PBEsol predicts that Pd8Ag in I4/mmm has a DOS within ~0.2 eV of E_F of 1.795 states/eV per atom. optPBE-vdW gives Mg3Al in Fmmm, #69 an atomic volume of 21.1 Å3/atom. HISS gives Mg3ZnAl (110) in C2/m, #12 (4.2 Å film) (remark: doubtful: it includes the strain energy of another functional's geometry) a surface energy γ of 0.71 J/m^2. HSE06 predicts that a free-standing 2D crystal of CoTeBr in C2/m, #12 (1 layer) has a valence band maximum below the vacuum level of 5.94 eV. rVV10 predicts that a sheet of ZrTiI4 in Cm (2 layers) (remark: doubtful) has an EA of 4.03 eV. HSE06 gives Pd(Rh) in RhPtGe in F-43m, #216 (1 in 8) a ΔE_sub of -0.02 eV. LDA gives Fe substituting for Co in Ta2Co in I4/mcm (1 in 8) (remark: doubtful: it includes the strain energy of another functional's geometry) a ΔE_sub of 0.33 eV. r²SCAN predicts that MnRhBi3 in C2/m has a unit-cell parameter a of 8.964 Å, a b of 13.97 Å and a c lattice constant of 4.126 Å. r²SCAN gives a (110) film of ZrTiPd2 (about 13 Å thick (on the ordered crystal's own axes), with Zn for the outermost Pd) (remark: doubtful) a WF of 3.92 eV. MS0 gives Ba2CuWO6 in I4/mmm, #139 (remark: doubtful: the run may have ended in a false, metastable or unconverged electronic or spin state) a highest spin moment of any atom of 0.056 μ_B. HSE06 gives a slab model of the (0001) surface of elemental lithium (about 15 Å thick) a DOS within ~0.2 eV of E_F of 0.418 states/eV per atom. HSE06 gives a slab model of the (10-11) surface of Ti4Mo3 (about 11 Å thick ({433} on the underlying cubic axes), with Ta for the outermost Ti) a computed E_gap of 0.00 eV.